* antimony at the coincidence-lattice interface of molybdenum (110) with the aluminum-terminated (0001) face of α-phase Al2O3, most energetically favourable site, 1 impurity atom per 0.77 nm², cell matching 11:4, misorientation 7.1°, strain on Al2O3 2.4%/-3.9%: r2SCAN (remark: an idealized interface, with no sites tried inside the Al2O3) distance from the Sb solute to the nearest Mo atom 2.79 Å, distance from the Sb solute to the nearest Al atom 3.03 Å, distance from the Sb solute to the nearest O atom 3.48 Å, atoms-in-molecules (AIM) charge of the Sb solute atom -0.58 e, site volume of the Sb solute from Voronoi tessellation 19.4 Å^3